Calculated properties

CsGeSbI₆ (space group P312, No. 149), on the lattice of TlGeSbI6; DFT-r2SCAN; average high-frequency dielectric constant 5.172; n_∞ (orientational average) 2.274
CdMgSSe (space group Pm, No. 6); DFT-r2SCAN; enthalpy of formation -1.17 eV atom⁻¹